| Compound | Space group | System | Method | Result |
|---|---|---|---|---|
| Ga2 Os1 | Fddd | (111) surface plane | r2SCAN+rVV10 | surface energy 2.05 J/m2 |
| 1T-MnO₂ | P3̄m1 | (0001) surface plane, slab: large | the study of adsorption in HSE06+D4 (starting from r2SCAN's structures) | adsorption energy of H by HSE06+D4 -0.98 eV |
| Ag2 Al1 Ti2 | I4/mmm | neutral vacancy on the Ti sublattice, Ti-rich limit | r²SCAN | defect formation energy 1.78 eV |
| HgF2·H2O | P21/m | - | G0W0@r2SCAN | calculated band gap by G0W0 4.63 eV |
| Fe5 Ge4 | I4/m | - | r²SCAN | density 7.74 g/cm³; energy above competing phases 133 meV/atom; cohesive energy 4.24 eV/atom; states at Fermi level 0.43 per eV per atom |
| ordered Cs₀.₅Li₀.₅Sn | P1 | - | r2SCAN+rVV10 | volume 34.7 Å³/atom |
| Al2 Mg21 O24 | C2/m | - | r²SCAN | volume 9.3 Å³/atom |
| As2 In1 Li5 Te1 | I4̄m2 | - | r2SCANh | energy of formation -0.90 eV/atom |
| B2 La1 O6 Sc1 | P2₁ | - | HSE | calculated least direct gap 6.31 eV |
| Cu1 Ir7 La16 O48 | P1̄ | - | r2SCANh | calculated band gap 0.85 eV |
| Cu1 N7 Sc2 Ti6 | P4₃32 | - | r²SCAN | energy of formation -1.65 eV/atom |
| Al2 As4 Be1 Ge1 | I4̄2m | - | DD-r2SCANH with spin-orbit coupling | excess of the least direct gap over the band gap by DD-r2SCANH 0.41 eV |
| In6MoO12 | R-3 | - | HSE | calculated band gap 3.67 eV |
| Ag1 Mg8 Ni15 O24 | Cm | - | r2SCAN+U | density 5.81 g/cm³; energy above competing phases 30 meV/atom |
| Pt8 Ru1 | P4/nmm | - | r²SCAN | shear modulus 68 GPa; Young's modulus 189 GPa |
| W3Mo2O15 | Cc | - | r2SCAN+rVV10 | energy of formation -2.22 eV/atom |
| La8 Rh7 | P3̄m1 | - | r²SCAN | density 7.67 g/cm³; energy above competing phases 3 meV/atom; cohesive energy 5.41 eV/atom; states at Fermi level 0.42 per eV per atom |
| Al1 Mo1 Ta1 W1 | Pmmm | (111) surface plane | r²SCAN | work function 4.07 eV |
| Ca1 Cd2 Cl1 H1 Hg2 O5 | C2/m | - | HSE | calculated band gap 1.91 eV |
| NdSm2Ta3O12 | P21/c | - | r²SCAN | volume 13.0 Å³/atom |
| Ca1 Te2 Tl2 | R3̄m | neutral vacancy on the Ca sublattice, Ca-rich limit | r2SCAN+rVV10 | defect formation energy 3.65 eV |
| InAlO3 | P63/mmc | temperature: 300, carriers: electrons, doping: 19 | r²SCAN | ratio of the best axis's peak power factor with electrons at 300 K by AMSET to the worst axis's at that doping 1.0; peak figure of merit with electrons at 300 K for an assumed lattice 0.11; electrons' deformation potential 6.5 eV; electronic permittivity, as AMSET was given it 3.6; static permittivity, as AMSET was given it 9.9; polar phonon's effective energy 78 meV |
| Hf1 I18 Mg3 Sn4 | C2 | - | HSE | calculated band gap with spin-orbit coupling 2.15 eV; density 4.28 g/cm³; energy above competing phases 30 meV/atom |
| O14 P2 Ti3 W1 | P1 | - | r²SCAN | density 4.60 g/cm³; energy above competing phases 47 meV/atom; cohesive energy 6.19 eV/atom |